DFT results

With r²SCAN, we obtain for Cr substituting for Mn in Yb2MnSe4 [I41/amd] (1 in 4) (remark: 4f moments left out) a density of states within about 0.4 eV of the Fermi level of 0.092 states/eV per atom, a spin polarisation near the Fermi level of 99.99 %, a net spin moment of the cell of 19 μB and a largest spin moment on one atom of 4.429 μB.

With HSE, we obtain for Ni replacing Al (NiAl) (next to 8 Al and 4 Ti) in tetragonal Al2 Ti1 [#141] (1 out of 16) a density of states within about 0.4 eV of the Fermi level of 0.334 states/eV per atom.

With HSE, we obtain for K replacing Sr (KSr) in cubic perovskite SrFeO3 [#221] (1 out of 8) a density of states within about 0.4 eV of the Fermi level of 0.068 states/eV per atom, a spin polarisation near the Fermi level of 88.84 % and a largest spin moment on one atom of 3.570 μB.

With r2SCAN+SOC, we obtain for Nb substituting for W (next to 1 Ge and 9 Si) in W3MoGeSi7 [Imm2] (1 in 9) a density of states within about 0.4 eV of the Fermi level of 0.172 states/eV per atom.

Calculations on Zn replacing Ga (ZnGa) (site 4 of 6) in monoclinic As1 Ga6 N3 P2 [#6] (1 out of 12) with r2SCAN+D3(BJ) yield a density of states within about 0.4 eV of the Fermi level of 0.072 states/eV per atom.

With r²SCAN, we obtain for rhombohedral Ca1 Ge2 P2 [#166] a density of states within about 0.4 eV of the Fermi level of 0.099 states/eV per atom.

With r2SCAN+D3(BJ), we obtain for Li2Ta3N5 [C2/m] a density of states within about 0.4 eV of the Fermi level of 0.164 states/eV per atom.

Calculations on Nb replacing Ta (Nb(Ta)) in monoclinic Hf1 Si6 Ta1 V1 [#3] (1 out of 4) with r2SCAN+SOC yield a density of states within about 0.4 eV of the Fermi level of 0.274 states/eV per atom.